Within SCAN, Co2 Fe3 Ni1 (P4/mmm, no. 123) (+5.4% shear strain between [100] and [001]) is found to have a net magnetic moment μ of 2.2 μB/atom.
Within PW91, F6 V1 Zr1 (I4/mmm, no. 139) is found to have a net magnetic moment μ of 0.0 μB/atom.
Within DFT (r2SCAN), nickel phosphorus trisulfide (C2/m, no. 12) (+1% biaxial strain in the (001) plane) is found to have a net magnetic moment μ of 0.0 μB/atom.
Within rSCAN, Co1 Rh1 (R3̄m, no. 166) (at 1.5 GPa) is found to have a net magnetic moment μ of 1.4 μB/atom.
Within DFT (PBE), Be15 Mn8 V6 (Fm3̄m, no. 225) is found to have a net magnetic moment μ of 0.0 μB/atom.
Fe1 S1 Se1 Zn1 (Cm, no. 8) (+2.4% biaxial strain in the (001) plane) was studied in DFT (PBE), where its net magnetic moment μ equals 0.0 μB/atom.
An atomically thin sheet of Cd1 Cl4 Mn1 (+2.4% biaxial strain in its plane) was studied in PBEsol+U, where its net magnetic moment μ equals 0.8 μB/atom.
Within DFT (r2SCAN), Fe2CoPd (P4/mmm) (-4.5% biaxial strain in the (001) plane) is found to have a net magnetic moment μ of 2.0 μB/atom.